Simulation summary

compound; space group; theory; remark; energy difference ΔE with respect to the zincblende phase [meV/atom]
CdO; P42/mnm, No. 136; DFT-LDA; doubtful: it includes the strain energy of another functional's geometry; 19.47